First-principles data

Task: estimate the DFT-r2SCAN result for Ru in an interstitial position (Ru_i) in m-hafnium dioxide (overall spin moment 2 μB when the defect charge is +4, 1 μB when it is +3) (remark: an unsure charge correction; such values missed their lab check).
Answer: relaxation energy in charge state +4, from the equilibrium geometry of charge state +3 0.82 eV, Huang-Rhys parameter for charge state +4, from the relaxed geometry of charge state +3 20, effective vibrational energy ħΩ of the charge +4 state along the +4/+3 configuration coordinate 32 meV, relaxation energy in charge state +3, from the equilibrium geometry of charge state +4 0.89 eV, Huang-Rhys parameter for charge state +3, from the relaxed geometry of charge state +4 22 and effective vibrational energy ħΩ of the charge +3 state along the +4/+3 configuration coordinate 33 meV

Task: estimate the HISS result for a substitutional P impurity at the N site (PN) in β-silicon nitride (N site surrounded by 3 Si atoms averaging 1.73 Å away, m_tot(q = +1) = 1 μB, m_tot(q = 0) = 0 μB, q = 0 not in its ground-state configuration) (remark: one charge is never the lowest (negative U); such values missed their lab check).
Answer: relaxation energy in charge state +1, from the equilibrium geometry of charge state 0 0.79 eV, Huang-Rhys parameter for charge state +1, from the relaxed geometry of charge state 0 10, effective vibrational energy ħΩ of the charge +1 state along the +1/0 configuration coordinate 67 meV, relaxation energy in charge state 0, from the equilibrium geometry of charge state +1 0.84 eV, Huang-Rhys parameter for charge state 0, from the relaxed geometry of charge state +1 11 and effective vibrational energy ħΩ of the charge 0 state along the +1/0 configuration coordinate 70 meV